[SevenNet-0 (machine-learned potential)] SrMgAu (Pnma): volume = 26.9 Å³ per atom